DFT results

[PBEsol ΔSCF on r2SCAN+rVV10 geometries] β-Si3N4(0001) with 6.0 NH2 and 6.0 NH per nm², N atom (in C9H17HfN2; bonded to 2 C and Hf; accepting an H bond from N; one of 2 alike) of the adsorbed product of the step N-H* + HfCp(NMe2)3 → N-Hf(C5H5)(NMe2)2* + HNMe2, coverage 0.67 per nm² (remark: its lab check passed, but had no case like this; the product may have lower forms): binding energy Eb of the nitrogen 1s level with respect to the vacuum level of the surface without adsorbates (calibrated to one measured line) = 402.16 eV, N 1s binding energy shift relative to the substrate peak = 1.61 eV
[r2SCAN ΔSCF] TiN(001)/a-SiO2/TiN(001) (+1.7 O/nm²), mean line of the regular N atoms inside the electrode in a stack (remark: one small model of the interface): nitrogen 1s photoelectron binding energy Eb below the Fermi level, calibrated to one experimental reference line = 397.22 eV
[PBEsol ΔSCF on r2SCAN+rVV10 geometries] Ru(0001) with 1 ML of H in fcc sites, N atom (bonded to 2 H and C, and to Ru of the surface) of intact adsorbed BuNH2, θ = 0.99 nm⁻² (remark: its lab check passed, but had no case like this): binding energy of the N 1s photoemission line (zero at the Fermi level, calibrated using one measured line) = 399.38 eV
[PBEsol ΔSCF on r2SCAN+rVV10 geometries] pristine copper (111) substrate, N atom (bonded to 2 C, and to Cu of the surface) of intact adsorbed imidazole, θ = 1.14 nm⁻² (remark: its lab check passed, but had no case like this; the hole is probably overscreened in this small cell): binding energy of the N 1s photoemission line (zero at the Fermi level, calibrated using one measured line) = 399.75 eV